First-principles data

orthorhombic Ga2 O4 Sr1 [Ama2], (100) surface plane, outermost layer SrO, subsurface GaO, from the bulk band edges / HSE06 / electron affinity (EA) 2.52 eV